AMSET without the carriers' screening of phonons (r2SCAN's bands fitted to HSE06's, with spin-orbit coupling) gives Cs4InNbP4 (I222) (temperature: 900, bands: hse06, carriers: holes, doping: 19) an AMSET hole drift mobility at T = 900 K of 1 cm2/V·s, an AMSET hole mobility along the second-best axis at 900 K of 1 cm2/V·s, a fraction of hole scattering due to polar phonons in the pure crystal at 900 K of 95 %, a polar optical phonon scattering rate of holes in the pure crystal at 900 K of 898.7 per ps, a μ_h (p = 10¹⁹ cm⁻³, 900 K, AMSET) of 1 cm2/V·s and a σ (p = 10¹⁹ cm⁻³, 900 K, AMSET) of 2 S/cm. r2SCAN meta-GGA predicts that the (01-15) face of Al2O3 (R3m) has a surface formation energy of 1.5 J m-2. As measured, Al2O3 (phase not stated) has a mean surface energy of 0.905 J/m² (face). r2SCAN meta-GGA predicts that the (11-20) face of Au5Li3S4 (R-3m) has a surface formation energy of 0.4 J m-2. r2SCAN+U predicts that Cu2O3 (R-3c) has a formation energy from the elements of -0.5 eV per atom. r2SCAN meta-GGA predicts that Ni13O14 (R-3) has a shear modulus of elasticity of 92 GPa and a Young modulus of 240 GPa. DFT (PBEsol) predicts that the (102) face of Cu2MgSi2 (I4/mmm) has a surface formation energy of 1.2 J m-2. r2SCAN+rVV10 gives In3Li3Pt4SnTi4 (R3m) a formation energy from the elements of -0.8 eV per atom. r2SCAN meta-GGA predicts that AlF5Ge (P212121) has a net spin moment of 0.0 μB per atom. strained cells' stresses (r2SCAN) gives half-Heusler NiSbSc (temperature: 300, bands: hse06, carriers: holes, doping: 19) a P-wave modulus M as provided to AMSET of 212 GPa. r2SCAN meta-GGA gives Cu6O3Sn (R-3) a net spin moment of 0.0 μB per atom. linear response in r2SCAN gives Ge2HoPt7 (I4/mmm) a λ_ep of 0.18. PBEsol+U, on the structure from r2SCAN+U gives FeO16SbTi6 (C2/m) an electronic contribution to the dielectric constant of 7.30.